First-principles data

Q: What does r²SCAN give for KTaMo2O9 [Cm]?
A: The magnetic moment is 0.00 μB per atom.

Task: estimate the r²SCAN result for elpasolite Cs2KInF6 [#225].
Answer: magnetic moment 0.00 μB per atom